When interstitial O near the interface of SiO2 on Si3N4 (1.4 Å into the amorphous Si3N4 from interface 2, bonded to 2 Si at charge +2, bonded to 2 Si at charge -2) is calculated with TASK (remark: one site in one model; shallow levels aren't counted; includes a wider rearrangement of the stack; its depth differs with its charge), the thermodynamically stable charge state with E_F at the valence band maximum of amorphous Si3N4 is 1 e and the q at E_F = E_CBM of amorphous Si3N4 is -2 e.

We ran TASK on interstitial H near the interface of amorphous Al2O3 on amorphous Si3N4 (1.1 Å into the amorphous Si3N4 from interface 2, bonded to 1 O at charge +1, bonded to 1 Al + 1 Si at charge -1) (remark: one site in one model; shallow levels aren't counted; its depth differs with its charge) and found that its thermodynamically stable charge state with E_F at the valence band maximum of amorphous Si3N4 is 1 e and its q at E_F = E_CBM of amorphous Si3N4 is -1 e.